amorphous oxide of Ga and Zn in the atomic ratio 1:1, O atom (bonded to 3 Ga and 1 Zn at 1.83 to 2.21 Å), no defects, quench #3 by LAK on r2SCAN geometries (remark: such values missed their lab check; a learned potential made the glass; the sign means little, as η is near 1) -> quadrupole coupling C_Q of ¹⁷O -2.88 MHz
non-crystalline In–Ga–Zn oxide with [In]:[Ga]:[Zn] = 5:1:6, O atom (bonded to 1 In and 3 Zn at 1.93 to 2.15 Å), no defects, quench #6 by r2SCAN with semicore states (remark: such values missed their lab check; a learned potential made the glass) -> quadrupole coupling C_Q of ¹⁷O -1.72 MHz
amorphous Ga-Zn oxide (Ga:Zn = 5:1), O atom (bonded to 3 Ga at 1.86 to 2.12 Å), defect-free, quenched sample 8 by LAK on r2SCAN geometries (remark: such values missed their lab check; a learned potential made the glass) -> quadrupole coupling C_Q of ¹⁷O 5.70 MHz
amorphous In-Ga oxide (In:Ga = 3:1), O atom (bonded to 2 In and 1 Ga; 3.36 Å from the defect) at interstitial H (charge -1; as a hydroxyl; nearest metals Ga at 2.4 Å, In at 2.4 Å, In at 2.5 Å, In at 2.7 Å and In at 3.5 Å) by r2SCAN meta-GGA (remark: such values missed their lab check; a learned potential made the glass; metals trap two of the electrons, and in HSE06 such forms are almost never as stable as charge +1; includes a lasting rearrangement of the glass) -> quadrupole coupling C_Q of ¹⁷O 4.38 MHz, field-gradient asymmetry η 0.41
amorphous oxide of In and Zn in the atomic ratio 1:3, O atom (bonded to 2 In and 2 Zn; 3.05 Å from the defect) at an O vacancy (charge +2; the missing O was bonded to 4 Zn; nearest metals Zn at 2.2 Å, Zn at 2.4 Å, Zn at 2.5 Å, Zn at 2.8 Å and Zn at 3.5 Å) by LAK on r2SCAN geometries (remark: such values missed their lab check; a learned potential made the glass) -> quadrupole coupling C_Q of ¹⁷O 2.70 MHz
amorphous oxide of In and Zn in the atomic ratio 2:1, O atom (bonded to 3 In at 2.05 to 2.11 Å), no defects, quench #4 by LAK on r2SCAN geometries (remark: such values missed their lab check; a learned potential made the glass) -> quadrupole coupling C_Q of ¹⁷O 3.25 MHz
amorphous In-Ga oxide (In:Ga = 1:5), O atom (bonded to 3 Ga; 3.04 Å from the defect) at an O vacancy (charge +2; the missing O was bonded to 4 Ga; nearest metals Ga at 2.1 Å, Ga at 2.3 Å, Ga at 2.4 Å, Ga at 2.7 Å and Ga at 3.1 Å) by r2SCAN meta-GGA (remark: such values missed their lab check; a learned potential made the glass; includes a lasting rearrangement of the glass) -> quadrupole coupling C_Q of ¹⁷O 5.43 MHz, field-gradient asymmetry η 0.54
non-crystalline In–Ga–Zn oxide with [In]:[Ga]:[Zn] = 3:2:1, O atom (bonded to 3 In; to 2 In and 1 Ga without the defect; 2.26 Å from the defect) at interstitial H (charge -1; as H on metal; nearest metals Ga at 1.5 Å, In at 2.3 Å, Ga at 3.4 Å, Ga at 3.7 Å and Zn at 3.8 Å) by r2SCAN meta-GGA (remark: such values missed their lab check; a learned potential made the glass; usually not the lowest form at this charge; includes a lasting rearrangement of the glass) -> quadrupole coupling C_Q of ¹⁷O 5.65 MHz, field-gradient asymmetry η 0.55
non-crystalline In–Ga–Zn oxide with [In]:[Ga]:[Zn] = 1:3:2, O atom (bonded to 2 Ga and 1 Zn; 3.87 Å from the defect) at an O vacancy with one H 2.6 Å away (charge -1; as H on metal; the missing O was bonded to 1 Ga and 3 Zn; the metals nearest to the vacant site are Ga at 1.5 Å, Zn at 1.7 Å, Zn at 1.8 Å, Zn at 3.0 Å and Ga at 3.3 Å) by r2SCAN meta-GGA (remark: such values missed their lab check; a learned potential made the glass; metals trap two of the electrons, and in HSE06 such forms are almost never as stable as charge +1) -> quadrupole coupling C_Q of ¹⁷O 3.78 MHz, field-gradient asymmetry η 0.15
amorphous oxide of Ga and Zn in the atomic ratio 1:5, O atom (bonded to 2 Ga and 2 Zn; 3.19 Å from the defect) at an O vacancy (charge 0; the missing O was bonded to 1 Ga and 2 Zn; nearest metals Ga at 1.5 Å, Zn at 1.5 Å, Zn at 2.2 Å, Zn at 3.2 Å and Zn at 3.6 Å) by LAK on r2SCAN geometries (remark: such values missed their lab check; a learned potential made the glass) -> quadrupole coupling C_Q of ¹⁷O -1.87 MHz
amorphous oxide of In and Ga in the atomic ratio 1:1, O atom (bonded to 2 In and 1 Ga; 2.56 Å from the defect) at an O vacancy with one H 3.4 Å away (charge -1; as H on metal; the missing O was bonded to 3 In and 1 Ga; the metals nearest to the vacant site are In at 1.5 Å, In at 2.0 Å, Ga at 2.2 Å, In at 3.3 Å and Ga at 3.6 Å) by HSE06 on r2SCAN geometries (remark: such values missed their lab check; a learned potential made the glass; metals trap two of the electrons, and in HSE06 such forms are almost never as stable as charge +1) -> quadrupole coupling C_Q of ¹⁷O -2.91 MHz
non-crystalline In–Ga–Zn oxide with [In]:[Ga]:[Zn] = 10:1:1, O atom (bonded to 3 In and 1 Ga; 2.70 Å from the defect) at an O vacancy holding two H (charge +2; as one H on metal and a hydroxyl; the missing O was bonded to 3 In and 1 Ga; nearest metals Ga at 1.8 Å, In at 2.2 Å, In at 2.5 Å, In at 2.8 Å and In at 3.6 Å) by LAK on r2SCAN geometries (remark: such values missed their lab check; a learned potential made the glass; includes a lasting rearrangement of the glass) -> quadrupole coupling C_Q of ¹⁷O -2.61 MHz
amorphous oxide of Ga and Zn in the atomic ratio 2:1, O atom (bonded to 2 Ga and 1 Zn; 3.45 Å from the defect) at interstitial H (charge +1; as a hydroxyl; nearest metals Ga at 2.3 Å, Zn at 2.5 Å, Zn at 2.5 Å, Ga at 2.9 Å and Ga at 3.1 Å) by r2SCAN meta-GGA (remark: such values missed their lab check; a learned potential made the glass) -> quadrupole coupling C_Q of ¹⁷O 5.31 MHz, field-gradient asymmetry η 0.29
non-crystalline In–Ga–Zn oxide with [In]:[Ga]:[Zn] = 3:1:1, O atom (bonded to 1 In, 1 Ga and 1 Zn; 2.76 Å from the defect) at an O vacancy with one H 2.9 Å away (charge -1; as H on metal; the missing O was bonded to 2 In, 1 Ga and 1 Zn; the metals nearest to the vacant site are In at 1.4 Å, Ga at 1.7 Å, In at 2.5 Å, Zn at 2.5 Å and In at 3.6 Å) by r2SCAN meta-GGA (remark: such values missed their lab check; a learned potential made the glass; metals trap two of the electrons, and in HSE06 such forms are almost never as stable as charge +1) -> quadrupole coupling C_Q of ¹⁷O 4.19 MHz, field-gradient asymmetry η 0.71
amorphous In-Ga-Zn oxide (In:Ga:Zn = 1:4:1), O atom (bonded to 2 Ga and 1 Zn; 3.48 Å from the defect) at interstitial H (charge +1; as a hydroxyl; nearest metals Ga at 2.3 Å, Ga at 2.6 Å, In at 2.7 Å, Zn at 3.0 Å and Ga at 3.2 Å) by r2SCAN meta-GGA (remark: such values missed their lab check; a learned potential made the glass) -> quadrupole coupling C_Q of ¹⁷O 4.90 MHz, field-gradient asymmetry η 0.35
non-crystalline In–Ga–Zn oxide with [In]:[Ga]:[Zn] = 2:1:2, O atom (bonded to 3 In at 2.07 to 2.09 Å), no defects, quench #5 by LAK on r2SCAN geometries (remark: such values missed their lab check; a learned potential made the glass) -> quadrupole coupling C_Q of ¹⁷O 3.06 MHz
non-crystalline In–Ga–Zn oxide with [In]:[Ga]:[Zn] = 1:2:1, O atom (bonded to 1 In and 2 Ga; 3.33 Å from the defect) at an O vacancy with one H 3.9 Å away (charge -1; as H on metal; the missing O was bonded to 2 Ga and 1 Zn; the metals nearest to the vacant site are Ga at 1.3 Å, Ga at 2.1 Å, In at 2.1 Å, Ga at 3.3 Å and Ga at 3.4 Å) by r2SCAN meta-GGA (remark: such values missed their lab check; a learned potential made the glass; metals trap two of the electrons, and in HSE06 such forms are almost never as stable as charge +1) -> quadrupole coupling C_Q of ¹⁷O 4.58 MHz, field-gradient asymmetry η 0.33
amorphous oxide of In and Ga in the atomic ratio 1:2, O atom (bonded to 2 In and 2 Ga; 2.80 Å from the defect) at an O vacancy (charge +2; the missing O was bonded to 2 In and 1 Ga; nearest metals In at 2.1 Å, Ga at 2.2 Å, In at 2.5 Å, In at 2.9 Å and In at 3.1 Å) by LAK on r2SCAN geometries (remark: such values missed their lab check; a learned potential made the glass; includes a lasting rearrangement of the glass) -> quadrupole coupling C_Q of ¹⁷O 3.13 MHz
non-crystalline In–Ga–Zn oxide with [In]:[Ga]:[Zn] = 1:3:6, O atom (bonded to 1 In, 1 Ga and 2 Zn at 1.88 to 2.18 Å), no defects, quench #5 by LAK on r2SCAN geometries (remark: such values missed their lab check; a learned potential made the glass) -> quadrupole coupling C_Q of ¹⁷O 2.27 MHz
non-crystalline In–Ga–Zn oxide with [In]:[Ga]:[Zn] = 5:1:3, O atom (bonded to 3 In and 1 Zn at 2.00 to 2.32 Å), no defects, quench #6 by r2SCAN with semicore states (remark: such values missed their lab check; a learned potential made the glass) -> quadrupole coupling C_Q of ¹⁷O 1.92 MHz
non-crystalline In–Ga–Zn oxide with [In]:[Ga]:[Zn] = 1:1:4, O atom (bonded to 2 In and 2 Zn at 1.94 to 2.20 Å), no defects, quench #5 by LAK on r2SCAN geometries (remark: such values missed their lab check; a learned potential made the glass) -> quadrupole coupling C_Q of ¹⁷O 3.09 MHz
non-crystalline In–Ga–Zn oxide with [In]:[Ga]:[Zn] = 1:1:2, O atom (bonded to 1 Ga and 2 Zn; to 2 Ga and 1 Zn without the defect; 3.57 Å from the defect) at an O vacancy with one H 2.1 Å away (charge -1; as H on metal; the missing O was bonded to 2 Ga and 1 Zn; the metals nearest to the vacant site are Ga at 1.4 Å, Ga at 1.4 Å, Zn at 2.1 Å, In at 3.1 Å and Zn at 3.1 Å) by r2SCAN meta-GGA (remark: such values missed their lab check; a learned potential made the glass; metals trap two of the electrons, and in HSE06 such forms are almost never as stable as charge +1; the sign means little, as η is near 1) -> quadrupole coupling C_Q of ¹⁷O -4.49 MHz, field-gradient asymmetry η 0.95
amorphous oxide of In and Ga in the atomic ratio 2:1, O atom (bonded to 1 In and 2 Ga; 2.39 Å from the defect) at an O vacancy holding one H (charge -1; as H on metal; the missing O was bonded to 2 In and 2 Ga; nearest metals In at 1.6 Å, In at 2.0 Å, Ga at 2.2 Å, Ga at 3.0 Å and Ga at 3.3 Å) by HSE06 on r2SCAN geometries (remark: such values missed their lab check; a learned potential made the glass; it may ionize in a larger cell; metals trap two of the electrons, and in HSE06 such forms are almost never as stable as charge +1; includes a lasting rearrangement of the glass) -> quadrupole coupling C_Q of ¹⁷O 5.86 MHz
amorphous oxide of In and Zn in the atomic ratio 1:2, O atom (bonded to 4 Zn at 1.95 to 2.02 Å), no defects, quench #4 by LAK on r2SCAN geometries (remark: such values missed their lab check; a learned potential made the glass) -> quadrupole coupling C_Q of ¹⁷O -2.39 MHz
non-crystalline In–Ga–Zn oxide with [In]:[Ga]:[Zn] = 2:3:1, O atom (bonded to 1 In, 1 Ga and 1 Zn; 1.85 Å from the defect) at interstitial H (charge -1; as a hydroxyl; nearest metals Ga at 2.4 Å, Ga at 2.8 Å, Zn at 2.8 Å, In at 2.9 Å and In at 3.1 Å) by r2SCAN meta-GGA (remark: such values missed their lab check; a learned potential made the glass; it may ionize in a larger cell; metals trap two of the electrons, and in HSE06 such forms are almost never as stable as charge +1; includes a lasting rearrangement of the glass) -> quadrupole coupling C_Q of ¹⁷O 3.06 MHz, field-gradient asymmetry η 0.55
amorphous oxide of In and Zn in the atomic ratio 1:1, O atom (bonded to 3 In and 1 Zn at 1.93 to 2.18 Å), no defects, quench #7 by LAK on r2SCAN geometries (remark: such values missed their lab check; a learned potential made the glass; the sign means little, as η is near 1) -> quadrupole coupling C_Q of ¹⁷O -1.69 MHz
amorphous oxide of In and Zn in the atomic ratio 1:5, O atom (bonded to 2 In and 2 Zn; 3.96 Å from the defect) at an O vacancy holding one H (charge +1; as H on metal; the missing O was bonded to 1 In and 3 Zn; nearest metals Zn at 2.1 Å, Zn at 2.2 Å, Zn at 2.4 Å, In at 2.4 Å and Zn at 3.1 Å) by LAK on r2SCAN geometries (remark: such values missed their lab check; a learned potential made the glass) -> quadrupole coupling C_Q of ¹⁷O 2.97 MHz
non-crystalline In–Ga–Zn oxide with [In]:[Ga]:[Zn] = 2:1:1, O atom (bonded to 4 In; 2.92 Å from the defect) at an O vacancy (charge +2; the missing O was bonded to 3 In and 1 Ga; nearest metals In at 2.2 Å, In at 2.3 Å, Ga at 2.4 Å, In at 2.5 Å and In at 3.3 Å) by r2SCAN meta-GGA (remark: such values missed their lab check; a learned potential made the glass) -> quadrupole coupling C_Q of ¹⁷O 2.86 MHz, field-gradient asymmetry η 0.46
amorphous oxide of Ga and Zn in the atomic ratio 1:2, O atom (bonded to 1 Ga and 3 Zn; 2.86 Å from the defect) at an O vacancy holding two H (charge +2; as one H on metal and a hydroxyl; the missing O was bonded to 1 Ga and 3 Zn; nearest metals Ga at 1.7 Å, Zn at 2.1 Å, Zn at 2.3 Å, Zn at 2.9 Å and Ga at 3.4 Å) by r2SCAN meta-GGA (remark: such values missed their lab check; a learned potential made the glass) -> quadrupole coupling C_Q of ¹⁷O 3.34 MHz, field-gradient asymmetry η 0.84
non-crystalline In–Ga–Zn oxide with [In]:[Ga]:[Zn] = 3:1:2, O atom (bonded to 3 In and 1 Ga; to 2 In and 1 Ga without the defect; 2.28 Å from the defect) at interstitial H (charge -1; as H on metal; nearest metals Ga at 1.7 Å, In at 1.9 Å, In at 2.3 Å, Zn at 3.2 Å and Ga at 3.5 Å) by HSE06 on r2SCAN geometries (remark: such values missed their lab check; a learned potential made the glass; usually not the lowest form at this charge) -> quadrupole coupling C_Q of ¹⁷O 2.79 MHz
amorphous In-Ga-Zn oxide (In:Ga:Zn = 2:1:3), O atom (bonded to 2 In and 2 Zn; 3.53 Å from the defect) at an O vacancy holding two H (charge +2; as one H on metal and a hydroxyl; the missing O was bonded to 3 In and 1 Zn; nearest metals In at 2.1 Å, In at 2.1 Å, Zn at 2.5 Å, In at 2.6 Å and Zn at 3.2 Å) by LAK on r2SCAN geometries (remark: such values missed their lab check; a learned potential made the glass) -> quadrupole coupling C_Q of ¹⁷O 3.18 MHz
non-crystalline In–Ga–Zn oxide with [In]:[Ga]:[Zn] = 4:1:1, O atom (bonded to 3 In; 2.77 Å from the defect) at an O vacancy with one H 2.6 Å away (charge -1; as H on metal; the missing O was bonded to 3 In and 1 Zn; the metals nearest to the vacant site are Ga at 1.7 Å, In at 1.7 Å, In at 2.5 Å, In at 2.9 Å and Zn at 3.2 Å) by LAK on r2SCAN geometries (remark: such values missed their lab check; a learned potential made the glass; metals trap two of the electrons, and in HSE06 such forms are almost never as stable as charge +1; the sign means little, as η is near 1) -> quadrupole coupling C_Q of ¹⁷O -3.01 MHz